Simulation summary

alpha-trisilicon tetranitride, point defect Mn_{i}, Δμi = 0 for all elements, relative to the elemental phases by HSE06 (remark: a lower state may be missing; a hybrid suits this metal reservoir poorly; not checked against measurements) -> formation energy with Fermi level at valence band top (charge -3) 19.55 eV
tetragonal BaTiO3 (P4mm), interstitial Ar, in the growth that favours it most, with chemical potentials relative to the elements of 0 eV for Ar by r2SCAN with HSE06 band edges (remark: the perfect host is probably unstable at 0 K; a lower state may be missing; not checked against measurements) -> formation energy with Fermi level at valence band top (charge +1) 6.25 eV
cubic perovskite strontium titanium oxide, point defect Sc_{Sr}, growth conditions chosen to minimise the dopant's formation energy, chemical potentials of -3.19 eV (Sc) and -2.83 eV (Sr) referenced to the elements by r2SCAN with HSE06 band edges + a hydrogenic model with r2SCAN's band mass (remark: not checked against measurements) -> formation energy with Fermi level at valence band top (charge 0) 1.17 eV
CdMg3Te4 (P-43m), point defect Zn_{Mg}, chemically ordered alloy, growth conditions giving the lowest formation energy, Δμ(Zn) = -0.04 eV, Δμ(Mg) = -1.02 eV with respect to elemental Zn and Mg by r2SCAN+rVV10 with HSE06 band edges (remark: not checked against measurements) -> formation energy with Fermi level at valence band top (charge +2) 0.51 eV, formation energy with Fermi level at valence band top (charge 0) 0.10 eV, formation energy with Fermi level at valence band top (charge -1) 3.73 eV, formation energy with Fermi level in mid gap 0.10 eV